r²SCAN gives the Y-Ni-Ga compound YNiGa₄ [Cmcm, #63] a unscreened plasma energy of free electrons of 4.79 eV, a least unscreened plasma energy over polarisations of 3.64 eV, a lowest plasmon of 14.58 eV, a plasmonic quality −ε1/ε2 at 633 nm of 0.13, a sunlight absorbed by an opaque piece of 35 % and a daylight through a 10 nm film of 17 %.
r²SCAN gives the Ca-La-Co compound CaLa₄Co [P2₁/m, #11] an electrons per atom (filled shells, La 5d) of 2.4, a band centre from the Fermi level (filled shells, La 5d) of -1.14 eV, an electrons per atom (filled shells, La 4f) of 0.1, a band centre from the Fermi level (filled shells, La 4f) of -1.10 eV, an electrons per atom (filled shells, Co 3d) of 7.9 and a band centre from the Fermi level (filled shells, Co 3d) of -1.65 eV.
r2SCAN+rVV10 predicts that the cesium rhodium oxide Cs₂RhO₃ [Cmcm, #63] has a nearest neighbours (Rh–O) of 1.76 Å and a nearest neighbours (Cs–O) of 2.95 Å.
r²SCAN predicts that the scandium magnesium carbide Sc₃MgC₄ [Immm, #71] has a plasma frequency of 2.94 eV, a rms Fermi velocity of 4.14 ×10⁵ m/s, a resistivity times mean free path of 24.7 ×10⁻¹⁶ Ω m², a lowest plasma frequency of 2.25 eV, a highest plasma frequency of 3.95 eV and a resistivity times mean free path along best axis of 14.3 ×10⁻¹⁶ Ω m².
r²SCAN predicts that Ag2 F2 O6 Se2 Zr1 [Cmce, #64] has a mean Bader basin volume (Ag) of 19.3 Å³, a mean Bader basin volume (Zr) of 9.6 Å³, a mean Bader basin volume (Se) of 15.0 Å³, a mean Bader basin volume (O) of 13.4 Å³ and a mean Bader basin volume (F) of 12.3 Å³.
HSE06 predicts that SrAl4Te7 [Pmn21] has a computed band gap of 2.4 eV.
r²SCAN gives the Sr-Cu-In compound Sr₅Cu₂In [I4/mcm, #140] a mean interband ε2 from 800 to 2500 nm of 29.
r²SCAN gives the barium nickel antimonide BaNi₂Sb₂ [I4/mmm, #139] an electrons per atom (filled shells, Sb 5p) of 4.0 and a band centre from the Fermi level (filled shells, Sb 5p) of -3.35 eV.